Calculations on the (001) surface plane of orthorhombic La2In in Pnma (slab thickness = 9.8 Å) with BLYP (remark: doubtful: it includes the strain energy of another functional's geometry) yield a surface energy γ of 0.67 J/m^2.
With HSE03, we obtain for a neutral Ir-on-W antisite in W2IrCo in P4/mmm (32-atom cell) an electronic DOS in a window of about ±0.4 eV centered on the Fermi energy of 0.411 states/eV per atom.
Calculations on the neutral strontium vacancy (V_Sr) in tetragonal SrRh2P2 in I4/mmm (cell size N_atoms = 25) with HSE06 yield an electronic DOS in a window of about ±0.4 eV centered on the Fermi energy of 0.429 states/eV per atom.
With HSEsol, we obtain for the (11-20) surface plane of hexagonal TaFeGe in P63mc (slab thickness = 4.1 Å) a theoretical energy gap of 0.00 eV.
Calculations on hexagonal indium bismuthide in P-6m2 with SCAN+rVV10 (remark: doubtful: the cells may differ in a second way, such as a distortion that only some of them made, so their differences needn't come from the stated change) yield an electronic DOS in a window of about ±0.4 eV centered on the Fermi energy of 0.517 states/eV per atom.
Calculations on the (100) surface plane of orthorhombic Ni3Cu2Al5 in Cmmm (slab thickness = 8.1 Å) with r2SCAN yield a surface energy γ of 1.53 J/m^2.
Calculations on Fe substituting for Mn in Ta2MnSe4 in P-1 (1 in 4) with HISS yield a M_tot per cell of 0.963 μ_B and a largest single-site spin moment (m_max) of 4.434 μ_B.
Calculations on a thallium substitutional on indium (Tl_In) in rhombohedral Ti5In2N3 in R-3m (on 1 of 8 sublattice sites) with r2SCAN yield an a-axis length of 3.065 angstrom, a unit-cell edge length c of 49.26 angstrom, an average nearest-neighbor distance at the 12-coordinate dopant site of 3.025 angstrom and an atomic volume change ΔΩ/Ω0 of 0.239 %.